{"compound": "triclinic C22H12N4", "space_group": "P-1", "method": "r²SCAN+rVV10 shifted to the HSE06 gap", "direct optical absorption onset E_onset at 10 μm⁻¹ [eV]": 1.99, "ideal solar cell efficiency for a 0.5 μm thick absorber with direct absorption only [%]": 15.5}
{"compound": "Hg3OCl4", "space_group": "P213", "method": "r²SCAN shifted to the HSE06 gap", "direct optical absorption onset E_onset at 10 μm⁻¹ [eV]": 4.23, "direct-transition absorption coefficient α(589 nm) [per μm]": 0.00, "ideal solar cell efficiency for a 0.5 μm thick absorber with direct absorption only [%]": 2.2}